Formula  Symmetry  Theory  Calculated VBM–CBM gap [eV]  lab value
Ni2In-type CaH2  P63/mmc  HSE06 hybrid DFT  1.50  -
rhombohedral Cl3 In1 Mg1  R3̄, #148  HSE06 hybrid DFT  3.49  -
cotunnite HfO2  Pnma  HSE06 hybrid DFT  4.98  HfO2 (phase not stated): band gap 5.8 eV
monoclinic Cu8 K3 S6  C2/m, #12  r2SCAN meta-GGA  0.00  -